Pd-Pb-Bi compound Pd8Pb2Bi (C2/m, No. 12) by r2SCAN → mean distance d_avg of the 9 nearest atoms from the Pb site 2.809 Å